{"compound": "Br6CsIn2Rb3", "space_group": "C2/m, no. 12", "method": "r²SCAN+rVV10", "electron density of states mass [m_e]": 0.65, "effective density of conduction states at 300 K [per cm³]": 1.3e+19, "distance to the next conduction band [eV]": 0.19, "hole mass [m_e]": 9.3, "hole density of states mass [m_e]": 14, "effective density of valence states at 300 K [per cm³]": 1.4e+21}
{"compound": "C26H24Cl6Ga2P2", "space_group": "P-1, no. 2", "method": "r²SCAN+rVV10", "electron density of states mass [m_e]": 6.4, "effective density of conduction states at 300 K [per cm³]": 4e+20, "distance to the next conduction band [eV]": 0.05, "hole mass [m_e]": 5.8, "hole density of states mass [m_e]": 6.7, "effective density of valence states at 300 K [per cm³]": 4.3e+20}
{"compound": "AgAuBr6K", "space_group": "P1, no. 1", "method": "r²SCAN+rVV10", "electron density of states mass [m_e]": 4.6, "effective density of conduction states at 300 K [per cm³]": 2.5e+20, "distance to the next conduction band of its spin [eV]": 0.56, "distance to the conduction bottom of the other spin [eV]": 0.59, "hole mass [m_e]": 3.8, "hole density of states mass [m_e]": 4.0}
{"compound": "InO6RaSbSr", "space_group": "F-43m, no. 216", "method": "r2SCAN meta-GGA", "electron density of states mass [m_e]": 0.21, "effective density of conduction states at 300 K [per cm³]": 2.4e+18, "distance to the next conduction band [eV]": 4.18, "hole mass [m_e]": 2.1, "hole density of states mass [m_e]": 7.1, "effective density of valence states at 300 K [per cm³]": 4.7e+20}
{"compound": "CeCl2O2Sm", "space_group": "P4mm, no. 99", "method": "r²SCAN+U", "electron density of states mass [m_e]": 1.2, "effective density of conduction states at 300 K [per cm³]": 3.4e+19, "distance to the next conduction band of its spin [eV]": 0.40, "distance to the conduction bottom of the other spin [eV]": 0.49, "hole mass [m_e]": 26, "hole density of states mass [m_e]": 11}
{"compound": "Br2Cl4K2Se", "space_group": "I4/mmm, no. 139", "method": "r²SCAN+rVV10", "electron density of states mass [m_e]": 1.1, "effective density of conduction states at 300 K [per cm³]": 3.1e+19, "distance to the next conduction band [eV]": 1.21, "hole mass [m_e]": 1.4, "hole density of states mass [m_e]": 1.8, "effective density of valence states at 300 K [per cm³]": 6e+19}
{"compound": "La2LuO6Rh", "space_group": "P21/c, no. 14", "method": "r2SCAN meta-GGA", "electron density of states mass [m_e]": 1.6, "effective density of conduction states at 300 K [per cm³]": 5.1e+19, "distance to the next conduction band [eV]": 0.00, "hole mass [m_e]": 2.9, "hole density of states mass [m_e]": 2.7, "effective density of valence states at 300 K [per cm³]": 1.1e+20}
{"compound": "Pm3Rb3Se8Th", "space_group": "R-3m, no. 166", "method": "r²SCAN+rVV10", "electron density of states mass [m_e]": 0.64, "effective density of conduction states at 300 K [per cm³]": 1.3e+19, "distance to the next conduction band [eV]": 0.15, "hole mass [m_e]": 0.99, "hole density of states mass [m_e]": 2.1, "effective density of valence states at 300 K [per cm³]": 7.5e+19}